Computed values

Compound	Space group	Case	Theory	Remark	Result
CoSi (cobalt monosilicide)	#198	Ga_Si	DFT (PBEsol)	not checked against measurements	formation energy above that of the most favorable Ga site, at the Co-rich extreme where the formation energy of a native defect falls to zero 0.00 eV; formation energy above that of the most favorable Ga site, at the Si-rich extreme where the formation energy of a native defect falls to zero 0.00 eV; defect formation energy relative to the lowest-energy Ga site, with chemical potentials halfway between their extremes 0.00 eV
rearranged form of amorphous InGaZnO4 with OH, after adsorbing 1.7 HF per nm²	-	reaction HF(g) → HF(surface, split or whole), 1.16 nm² cell	HSE06//r2SCAN+rVV10	not checked against measurements; a rebuilt layer, which a real surface needn't reach; one patch of a glass that a learned potential made	mean energy change of the reaction on going from zero to this coverage -1.38 eV; ΔE_r averaged over the coverage interval starting at 0.9 nm⁻² and ending at this coverage -1.54 eV
RuO4 on the bare molybdenum (110) surface	-	coverage 0.89 × 10¹⁴ cm⁻², molecular state	r2SCAN+rVV10	partly dissociated, with a bond stretched by over 18%; at best metastable, as a reacted form is lower in r2SCAN+rVV10	substrate deformation energy E_def,sub 0.33 eV; adsorbate deformation energy 8.05 eV; interaction energy of the deformed adsorbate and surface -16.51 eV; nonlocal correlation contribution to the adsorption energy (dispersion) -0.50 eV; change in vibrational zero-point energy (ZPE) due to adsorption -0.02 eV; top harmonic vibrational wavenumber of the adsorbate 970 1/cm
perovskite-structured CaTiO3	-	biaxially strained (001) film, ε = +1%, space group P1, pseudo-cubic frame with a ≤ b	DFT (PBEsol)	not checked against measurements; functionals disagree on how polar it is	avg. Ti polar shift ∥ a 0.062 Å; polar displacement parallel to b averaged over titanium sites 0.060 Å; average c-axis polar displacement of titanium atoms 0.004 Å
Si(100)-(2×1), with one H on each dimer atom	-	etch step (*Si)SiH3 + *Si-H → *Si-*Si + SiH4(g), where the two that stay were already bonded before the step (SiH4 leaving, with a neighbour's H; once the site has reacted with 2 H2), 1.18 nm² cell	HSE06-D3(BJ)//r2SCAN+rVV10	not checked against measurements	reaction energy to separated products at the most favourable site found 1.81 eV; reaction energy to the adsorbed products, before desorption 1.70 eV
AlN(10-10), with one NH2 on each top Al and one H on each top N	-	band of the antisymmetric Si-C stretch of CH3 bonded to Si (mixed with the rock of CH3 bonded to Si; one mode per cell) at the reacting site after the step N-H* + SiMe3(NMe2) → N-SiMe3* + HNMe2, 0.9 nm² cell	DFT (PBEsol)	not checked against measurements; the product may have lower forms	integrated IR absorption intensity per cell, polarised along the surface normal 0.4 km/mol
elementary step SiF3I* + * → SiF3* + I* on Mo3Si(110) with Si termination	-	-	RPBE//rev-vdW-DF2	-	apparent activation barrier, referenced to the gas-phase reactant 0.45 eV
single Rh adatom on the Si-terminated (110) surface of B20-RhSi	-	unreconstructed surface, lowest-energy termination	PBEsol + transition-state theory with r2SCAN vibrations	the same calculation in r2SCAN missed its lab check on pure metals' adatoms	base-10 logarithm of the defect diffusion coefficient (cm²/s) parallel to [001] at 300 °C -8.2; log10(δD_s / cm³ s⁻¹) at 100 °C along [001], stoichiometric crystal -37.0; log10(δD_s / cm³ s⁻¹) at 300 °C along [001], stoichiometric crystal -27.8; log10(δD_s / cm³ s⁻¹) at 400 °C along [001], stoichiometric crystal -25.3
the reaction Ti(CH3CH(CH2)CH3)Br3* + H* → TiBr3* + CH3CH(CH3)CH3* on Al-terminated γ-TiAl(110)	-	-	harmonic transition-state theory on r2SCAN+rVV10//rev-vdW-DF2	the same calculation in rev-vdW-DF2 missed its lab check on barriers; the energy of spin polarization is rev-vdW-DF2's; a much lower path may exist; the slab's lower magnetic state isn't used	log10 of the backward rate constant in site⁻¹ s⁻¹ at 300 °C and unit coverages 0.9
HfO2 (hafnia)	#29	P_i	r2SCAN with HSE06 band edges	a lower state may be missing; the host's gap may be too narrow	transition level (3+/+) above E_v 3.44 eV; transition level (3+/+) below E_c 2.64 eV; transition level (+/-) above E_v 3.73 eV; transition level (+/-) below E_c 2.35 eV; transition level (-/3-) above E_v 4.22 eV; transition level (-/3-) below E_c 1.87 eV
free pair of neutral strontium and gold atoms	-	pair energy minus the sum of the isolated-atom energies, lowest state found	scalar-relativistic PBE0	not checked against measurements	interaction energy at a separation of 0.35 Å 10170.6 eV; interaction energy at a separation of 0.4 Å 7010.8 eV; interaction energy at a separation of 0.45 Å 4926.4 eV; interaction energy at a separation of 0.5 Å 3496.4 eV; interaction energy at a separation of 0.6 Å 1883.1 eV; interaction energy at a separation of 0.7 Å 1096.8 eV
monoclinic gallium(III) oxide	-	nearest-neighbor N_O–V_O pair, charge -1, on the O site with 3 Ga at 1.84 to 1.94 Å and the O site with 4 Ga at 1.87 to 2.07 Å, atom: N with 4 Ga at 1.86 to 1.98 Å, part of the defect	HSE06 ΔSCF on r2SCAN geometries	such values missed their lab check	N 1s core-level binding energy shift relative to substitutional N on the O site in charge state -1 0.26 eV
free-standing (0001) film of 4 cation layers cut from hexagonal (P-3m1) La2O3	-	indices based on a 3.9 × 3.9 × 6.1 Å unit cell, 2×2 supercell, coverage of 5 H2O per 53 Å² on each side	r2SCAN+rVV10	not checked against measurements; the film left that phase as it relaxed, and what it became depends on the search; the phase may yet survive in DFT	interlayer spacing between cation layers 1 and 2 (numbered from the surface, averaged over both faces) 3.413 Å; interlayer spacing between cation layers 2 and 3 (numbered from the surface, averaged over both faces) 3.131 Å
4H-SiC	P63mc	Pb on Si's site, on the 2b site with 4 C neighbours at a mean 1.89 Å, with the pure elements as reservoirs	rev-vdW-DF2 with HSE06 band edges	not converged with the cell's size; not checked against measurements	defect formation energy E^f for a mid-gap Fermi level 5.01 eV; favored charge state for the Fermi level at the gap center 0.00 e
the aqueous cleavage of the Si-O bond of SiF3-OSi(OH)3 (a cluster model of SiO2) by H2SO4	-	3 further explicit waters, etchant at 1 mol/L, its parts already together, associative path	ωB97M-V/SMD//B3LYP-D4	this method missed its lab check	Gibbs free energy of the product complex relative to the separated reactants at 25 °C 35.3 kJ/mol
Ge dangling-bond site (backing atoms Ge, Ge, O) with incorporated chlorine in the vicinity of the interface of Al2O3 with (001)-oriented Ge	-	0.8 Å deep in Ge, interface 1, top Al2O3/Ge(001) interface	HISS	one site in one model; the site was built around H, so may be tight; a lower structure may be missing; not checked against measurements	energy required to remove the Cl atom to a free neutral atom at fixed defect charge 0 3.25 eV; BE relative to gas-phase atomic Cl (E_F − E_V = 0 in Ge, positive = favorable binding) 3.25 eV; dissociation energy to release a free Cl atom with the Fermi level at midgap of Ge (positive if bound) 3.09 eV; binding energy E_b with respect to a free Cl atom (E_F at the Ge CBM, E_b > 0 if bound) 2.63 eV
the reaction Al(CH3)Cl2* → AlCl2* + CH3* on Al/Ir-terminated IrAl(110)	-	-	harmonic transition-state theory on r2SCAN+rVV10//rev-vdW-DF2	the same calculation in rev-vdW-DF2 missed its lab check on barriers; an earlier saddle may be higher; only an estimate, as no saddle converged	log10 of the forward rate constant in s⁻¹ at 200 °C 12.1; log10 of the forward rate constant in s⁻¹ at 300 °C 12.1; log10 of the forward rate constant in s⁻¹ at 400 °C 12.1; log10 of the backward rate constant in site⁻¹ s⁻¹ at 300 °C and unit coverages 9.8; log10 of the fraction of gas-phase collisions with the surface that lead to reaction at 300 °C 0.0
β-silicon nitride	-	nearest-neighbor P_Si–V_Si pair, charge -3, atom: P with 4 N at 1.50 to 1.72 Å, part of the defect	r2SCAN ΔSCF	such values missed their lab check, which had only other elements	P 2p core-level binding energy shift relative to substitutional P on the Si site in charge state +1 -2.91 eV; P 2p initial-state CLS vs. P_Si (q = +1) -2.90 eV; final-state screening term in ΔE_B(P 2p) relative to P_Si(q = +1) -0.01 eV
reaction Ru(EtCp)2* → Ru(EtCp)* + (EtCp)* on Ru(0001) precovered with 5.0 H per nm²	-	periodic surface cell of 1.59 square nanometres	harmonic transition-state theory on rev-vdW-DF2	this method missed its lab check on clean surfaces' barriers; the search may have missed a lower arrangement of the layer; a lower path, on which other bonds change too, may exist; the path may rise further; only an estimate, as no saddle converged; may be too fast, as any rise to the separated fragments isn't counted	log10 of the forward rate constant in s⁻¹ at 200 °C -4.5; log10 of the forward rate constant in s⁻¹ at 300 °C -1.4; log10 of the forward rate constant in s⁻¹ at 400 °C 0.9; base-10 logarithm of the reaction probability per incident gas molecule at 300 °C, if not blocked by the layer -6.5
the gas-phase ion-pair formation e⁻ + MoCp(allyl)(CO) → MoCp(allyl)⁻ + CO⁺ + e⁻	-	-	r2SCAN-D4//ωB97X-D3(BJ)	not checked against measurements; a ground state's spin is unsure	thermodynamic threshold energy at 0 K 15.20 eV
the aqueous oxidation of the Si-Si bond of SiH2(SiH3)-SiH3 (a cluster model of silicon) by H2O2 with HF	-	3 further explicit waters, etchant at 1 mol/L, its parts already together, one-step oxidation	ωB97M-V/SMD//B3LYP-D4	this method missed its lab check; the change with temperature is unreliable	free energy of activation ΔG_act (80 °C, max. rise from reactants or any prior minimum) 139.2 kJ/mol; lg(k/s⁻¹) per bond from Eyring theory at 80 °C and c(preassociated etchant) = 1 mol/L -7.7
organosilicate glass (SiCOH) with one methyl group to each Si (modelled as Si22C22O33H66)	-	reaction Si-O + HBr → Si-Br + H-O of one molecule with one Si-O bond, at one 1.64 Å bond picked for a low transition state, with the attacked Si bonded to O at 1.62, O at 1.64, O at 1.65 and C at 1.84 Å, and the leaving O to 2 Si at an angle of 127° to the bond, in the product	r2SCAN+rVV10	the glass is a bond-switching model	distance between the attacked Si and the leaving O 3.37 Å; internuclear distance r between the attacked silicon and the bromine of the attacking molecule 2.27 Å; r(Br_mol···H_transferred) 2.32 Å; distance between the leaving-group oxygen and the transferring hydrogen 0.97 Å
wurtzite Al0.75Sc0.25N with As on 4.17% of the anion sites	-	stress-free, one quasi-random Al36Sc12N46As2 cell, single domain	r2SCAN+rVV10	not checked against measurements	piezoelectric coefficient e33 1.98 C m⁻²; piezoelectric coefficient e31 -0.61 C m⁻²; piezoelectric coefficient e15 -0.25 C m⁻²; effective piezoelectric stress coefficient e31,f of a clamped film -1.48 C m⁻²
non-crystalline In–Ga–Zn oxide with [In]:[Ga]:[Zn] = 2:1:1	-	Zn atom (bonded to 3 O; to 4 O without the defect; 2.71 Å from the defect) at interstitial H (charge -1; as a hydroxyl; nearest metals In at 2.5 Å, In at 2.7 Å, Zn at 2.7 Å, In at 2.8 Å and Ga at 3.0 Å)	r2SCAN meta-GGA	such values missed their lab check; a learned potential made the glass; metals trap two of the electrons, and in HSE06 such forms are almost never as stable as charge +1; includes a lasting rearrangement of the glass	zinc-67 quadrupolar coupling C_Q 46.3 MHz; asymmetry η_Q of the quadrupole coupling tensor 0.51